Calculated properties

Within r2SCAN shifted to the HSE06 gap + SOC, monoclinic Na3LaY2Te6 (space group C2/m) is found to have a long-wavelength refractive index of 2.59, an electronic dielectric constant of 6.69, an index of refraction at 589 nm of 2.93, a long-wavelength Δn of 0.155, a 589 nm birefringence of 0.285 and a direct optical absorption onset E_onset at 1 μm⁻¹ of 2.59 eV. monoclinic C8H22I4N2Pb (space group P2_1/c) was studied in r2SCAN shifted to the HSE06 gap + SOC, where its long-wavelength refractive index equals 1.97, its electronic dielectric constant equals 3.89, its index of refraction at 589 nm equals 2.19, its long-wavelength Δn equals 0.063, its 589 nm birefringence equals 0.176 and its direct optical absorption onset E_onset at 1 μm⁻¹ equals 2.07 eV. Within r2SCAN+rVV10 shifted to the HSE06 gap, orthorhombic BiPS4 (space group Ibca) is found to have a long-wavelength refractive index of 2.77, an electronic dielectric constant of 7.65, an index of refraction at 589 nm of 3.06, a long-wavelength Δn of 0.028, a 589 nm birefringence of 0.062 and a direct optical absorption onset E_onset at 1 μm⁻¹ of 2.45 eV. Within r2SCAN+U+rVV10 shifted to the HSE06 gap, monoclinic C4H12N2O10P2V2 (space group P2_1/c) is found to have a long-wavelength refractive index of 1.70, an electronic dielectric constant of 2.90, an index of refraction at 589 nm of 1.72, a long-wavelength Δn of 0.110, a 589 nm birefringence of 0.116 and an Abbe value of 49. Within r2SCAN shifted to the HSE06 gap, orthorhombic BaZr4N6 (space group Cmcm) is found to have a long-wavelength refractive index of 2.94, an electronic dielectric constant of 8.63, an index of refraction at 589 nm of 3.28, a long-wavelength Δn of 0.186, a 589 nm birefringence of 0.307 and a direct optical absorption onset E_onset at 1 μm⁻¹ of 1.37 eV. orthorhombic SrCu2GeS4 (space group Pmn2_1) was studied in r2SCAN shifted to the HSE06 gap, where its long-wavelength refractive index equals 2.48, its electronic dielectric constant equals 6.16, its index of refraction at 589 nm equals 2.68, its long-wavelength Δn equals 0.068, its 589 nm birefringence equals 0.088 and its direct optical absorption onset E_onset at 1 μm⁻¹ equals 2.58 eV. triclinic CsAlAs2O7 (space group P-1) was studied in r2SCAN shifted to the HSE06 gap, where its long-wavelength refractive index equals 1.69, its electronic dielectric constant equals 2.86, its index of refraction at 589 nm equals 1.71, its long-wavelength Δn equals 0.030, its 589 nm birefringence equals 0.031 and its Abbe value equals 56. Within r2SCAN shifted to the HSE06 gap, K2LiPO4 (space group C2/m) is found to have a long-wavelength refractive index of 1.56, an electronic dielectric constant of 2.43, an index of refraction at 589 nm of 1.57, a long-wavelength Δn of 0.009, a 589 nm birefringence of 0.009 and an Abbe value of 78. ZnMnCr2F8 (space group C2/m) was studied in r2SCAN+U shifted to the HSE06 gap, where its long-wavelength refractive index equals 1.54, its electronic dielectric constant equals 2.36, its index of refraction at 589 nm equals 1.55, its long-wavelength Δn equals 0.039, its 589 nm birefringence equals 0.050 and its Abbe value equals 41. tetragonal PbZrO3 (space group I4/mcm) was studied in r2SCAN shifted to the HSE06 gap + SOC, where its long-wavelength refractive index equals 2.44, its electronic dielectric constant equals 5.94, its index of refraction at 589 nm equals 2.56, its long-wavelength Δn equals 0.038, its 589 nm birefringence equals 0.031 and its Abbe value equals 15. When PbZrO3 (Pbam) is measured, the refractive index is 2.2 (at 589 nm, greatest principal value) and the electronic permittivity is 4.8. trigonal BaSr2Te3 (space group P-3m1) was studied in r2SCAN+rVV10 shifted to the HSE06 gap, where its long-wavelength refractive index equals 2.33, its electronic dielectric constant equals 5.41, its index of refraction at 589 nm equals 2.51, its long-wavelength Δn equals 0.005, its 589 nm birefringence equals 0.008 and its direct optical absorption onset E_onset at 1 μm⁻¹ equals 3.01 eV. monoclinic Fe4B6O12S (space group Cm) was studied in r2SCAN+U shifted to the HSE06 gap, where its long-wavelength refractive index equals 1.83, its electronic dielectric constant equals 3.33, its index of refraction at 589 nm equals 1.86, its Abbe value equals 33, its direct optical absorption onset E_onset at 1 μm⁻¹ equals 3.58 eV and its calculated energy difference ΔE (absorption onset minus band gap) equals 0.04 eV. orthorhombic Rb2Ni2PtS4 (space group Fmmm) was studied in r2SCAN shifted to the HSE06 gap, where its long-wavelength refractive index equals 2.43, its electronic dielectric constant equals 5.93, its index of refraction at 589 nm equals 2.72, its long-wavelength Δn equals 0.177, its 589 nm birefringence equals 0.041 and its direct optical absorption onset E_onset at 1 μm⁻¹ equals 2.37 eV. monoclinic Cs2Nd2PaS6 (space group C2/m) was studied in r2SCAN+rVV10 shifted to the HSE06 gap, where its long-wavelength refractive index equals 2.11, its electronic dielectric constant equals 4.46, its index of refraction at 589 nm equals 2.32, its long-wavelength Δn equals 0.169, its 589 nm birefringence equals 0.545 and its direct optical absorption onset E_onset at 1 μm⁻¹ equals 1.90 eV. BaTeCl6 (space group C2/m) was studied in r2SCAN shifted to the HSE06 gap + SOC, where its long-wavelength refractive index equals 2.23, its electronic dielectric constant equals 4.97, its index of refraction at 589 nm equals 2.47, its long-wavelength Δn equals 0.172, its 589 nm birefringence equals 0.205 and its direct optical absorption onset E_onset at 1 μm⁻¹ equals 2.45 eV. CsFe2S3 (space group Cmcm) was studied in r2SCAN+rVV10 shifted to the HSE06 gap, where its long-wavelength refractive index equals 2.41, its electronic dielectric constant equals 5.80, its index of refraction at 589 nm equals 2.72, its long-wavelength Δn equals 0.435, its 589 nm birefringence equals 0.632 and its direct optical absorption onset E_onset at 1 μm⁻¹ equals 2.51 eV. Within r2SCAN+rVV10 shifted to the HSE06 gap, monoclinic Y2BiGaS6 (space group P2_1/m) is found to have a long-wavelength refractive index of 2.52, an electronic dielectric constant of 6.34, an index of refraction at 589 nm of 2.70, a long-wavelength Δn of 0.122, a 589 nm birefringence of 0.145 and an Abbe value of 10. Within r2SCAN shifted to the HSE06 gap, orthorhombic Ba4Ti3O10 (space group Fmm2) is found to have a long-wavelength refractive index of 2.16, an electronic dielectric constant of 4.67, an index of refraction at 589 nm of 2.23, a long-wavelength Δn of 0.066, a 589 nm birefringence of 0.079 and an Abbe value of 23. monoclinic C10H12N4O3 (space group P2_1) was studied in r2SCAN+rVV10 shifted to the HSE06 gap, where its long-wavelength refractive index equals 1.76, its electronic dielectric constant equals 3.08, its index of refraction at 589 nm equals 1.80, its long-wavelength Δn equals 0.333, its 589 nm birefringence equals 0.378 and its Abbe value equals 25. Within r2SCAN+U shifted to the HSE06 gap, orthorhombic CrNbO4 (space group Pbcn) is found to have a long-wavelength refractive index of 2.38, an electronic dielectric constant of 5.68, an index of refraction at 589 nm of 2.49, a long-wavelength Δn of 0.051, a 589 nm birefringence of 0.067 and an Abbe value of 17. rhombohedral CsBiS2 (space group R-3m) was studied in r2SCAN+rVV10 shifted to the HSE06 gap, where its long-wavelength refractive index equals 2.71, its electronic dielectric constant equals 7.36, its index of refraction at 589 nm equals 3.01, its long-wavelength Δn equals 0.203, its 589 nm birefringence equals 0.305 and its direct optical absorption onset E_onset at 1 μm⁻¹ equals 2.68 eV. orthorhombic Y2HfSe5 (space group Pnma) was studied in r2SCAN shifted to the HSE06 gap, where its long-wavelength refractive index equals 2.97, its electronic dielectric constant equals 8.82, its index of refraction at 589 nm equals 3.34, its long-wavelength Δn equals 0.054, its 589 nm birefringence equals 0.080 and its direct optical absorption onset E_onset at 1 μm⁻¹ equals 2.06 eV. orthorhombic CeSCl (space group Pbca) was studied in r2SCAN+rVV10 shifted to the HSE06 gap, where its long-wavelength refractive index equals 2.06, its electronic dielectric constant equals 4.23, its index of refraction at 589 nm equals 2.12, its long-wavelength Δn equals 0.106, its 589 nm birefringence equals 0.130 and its Abbe value equals 20. Within r2SCAN shifted to the HSE06 gap, tetragonal Li2GdHoF8 (space group I-4) is found to have a long-wavelength refractive index of 1.46, an electronic dielectric constant of 2.14, an index of refraction at 589 nm of 1.47, a long-wavelength Δn of 0.012, a 589 nm birefringence of 0.012 and an Abbe value of 130.